## B-on-Si defect in atomic layer 3 (site 1, next to 4 Si atoms) of the Si/amorphous Ti₀.₅₀Si₀.₅₀ junction, sample 21
r2SCAN (VASP, relaxed) results
segregation energy with respect to a bulk site: -0.462 eV
electron injection barrier shift: 0.592 eV
V_doped − V_undoped: -12.8 Å³

## P-on-Si defect in atomic layer 1 (site 1, next to 4 Si atoms) of the Si/amorphous Zr₀.₅₀Si₀.₅₀ junction, sample 3
HSE06+SOC results
segregation energy with respect to a bulk site: -0.769 eV
electron injection barrier shift: -0.145 eV